{"compound": "titanite-type MnSi2O5", "method": "r2SCAN+U", "total magnetic moment per atom [μ_B/atom]": 0.00}
{"compound": "Ir10Au22Be15", "space_group": "P2/m", "method": "DFT-r2SCAN", "total magnetic moment per atom [μ_B/atom]": 0.00}
{"compound": "La6ThUO8Te5", "space_group": "I4mm", "method": "DFT-r2SCAN", "remark": "the magnetic order is undecided", "total magnetic moment per atom [μ_B/atom]": 0.10}
{"compound": "LiCu2PS4", "space_group": "Pmn2_1", "method": "DFT-HSE06", "total magnetic moment per atom [μ_B/atom]": 0.00}
{"compound": "Al2SnS4", "space_group": "I4", "method": "r2SCAN+rVV10", "total magnetic moment per atom [μ_B/atom]": 0.00}
{"compound": "CsHg2AuSi2Te6", "space_group": "P-1", "method": "r2SCAN+rVV10", "total magnetic moment per atom [μ_B/atom]": 0.00}
{"compound": "CeP2O7", "space_group": "P212121", "method": "r2SCAN+U", "total magnetic moment per atom [μ_B/atom]": 0.00}
{"compound": "TaNb2Ni9", "space_group": "I4/mmm", "method": "DFT-r2SCAN", "total magnetic moment per atom [μ_B/atom]": 0.00}